Formula  System  Theory  Remark  Result
O-deficient, Co-doped monoclinic ZrO2 (P21/c), 3.12% of cation sites holding Co and 1.56% of O sites empty for charge neutrality  stress-free, one quasi-random Zr31CoO63 cell  GGA-PBEsol  -  average clamped static dielectric constant 20.4; smallest principal component of the clamped static dielectric tensor 16.9; intermediate principal static dielectric constant at constant strain 21.4; ε_max^S (static, largest principal value) 22.9
(001)-oriented CuCl2 surface  reaction Cu* + Cl* + Hacac(g) → Cu(acac)* + HCl(g) at a top Cu atom (originally bonded to 4 Cl), 1.67 nm² cell  RPBE//r²SCAN+rVV10  not checked against measurements; a lower magnetic state may exist; its electronic state is in doubt  reaction energy of ligand uptake 1.20 eV
the aqueous equilibrium [SbCl2(OH)2]⁻ + H2O ⇌ [SbCl2(OH)3]²⁻ + H⁺  -  ωB97M-V/SMD//B3LYP-D4 with no outer waters and a literature proton hydration energy  this method missed its lab check; the method's mean absolute error on like measurements is 4.1 log units  negative base-10 logarithm of the acid dissociation constant at 25 °C 9.9; standard Gibbs energy of reaction (ΔrG°) at 25 °C 56.5 kJ/mol
one molecule of HCl on freestanding holey graphene with one carbon hexagon removed and the 6 C atoms bordering the hole exchanged for O  -  transition-state theory on r²SCAN+rVV10  not checked against measurements; rough, by a factor of ten or more; no tunnelling  decadic logarithm of the sheet penetration rate (s⁻¹ per opening, from free gas at 1 bar, 25 °C) -3.9; log10(prefactor/s⁻¹) for single-pore barrier crossing from the gas (p = 1 bar, T = 25 °C) 3.9; decadic logarithm of the sheet penetration rate (s⁻¹ per opening, from free gas at 1 bar, 400 °C) 1.1; log10(prefactor/s⁻¹) for single-pore barrier crossing from the gas (p = 1 bar, T = 400 °C) 4.5
CH4* → CH3* + H* step on an Rh(111) surface pre-dosed with 7.9 CH3 per nm²  1.01 nm² cell  RPBE//rev-vdW-DF2  the layer rearranges into a higher form than its reference, and a lower one may exist; the barrier may be too high, as the path starts above the reactants' lowest state; the search may have missed a lower arrangement of the layer  reverse barrier height, Eb,rev, from products at infinite separation on the surface 0.35 eV
Ge-I  interstitial arsenic, in the lowest form on its migration path  r²SCAN  a rival form or path lies close; this method missed its lab check  trace of the relaxation volume tensor for q = +1, EF at the VBM 31.7 Å³; trace of the relaxation volume tensor for q = +1, EF at the CBM 39.2 Å³
amorphous HfO2 with 6.7 OH per nm²  reaction O-H* + HfCl4 → O-HfCl3* + HCl at a full inhibitor layer of bis(dimethylamino)dimethylsilane (bound by SiMe2(NMe2)2 + H* → SiC4H12N* + C2H7N; 1.7 per nm²), 1.19 nm² cell, gas at 10 Pa  transition-state theory on ωB97M-V//r²SCAN+rVV10  not checked against measurements; one patch of a glass that a learned potential made; other bonds change too; with estimated vibrations  log10 of the reverse rate constant in s⁻¹ at 250 °C -3.2; Arrhenius-form activation energy for release of the gaseous product from the surface at 250 °C 0.27 eV; log10 of the first-order rate constant for desorption of the gaseous product in s⁻¹ at 250 °C 11.7
gas-phase reaction Ru(MeCp)2 → Ru(MeCp) + MeCp  -  a collision-limit estimate on r²SCAN-D4//PBE0-D3(BJ) with Lindemann falloff  not checked against measurements  log10 of the upper limit to the rate constant in s⁻¹ at 300 °C in 100 Pa of N2 -29.3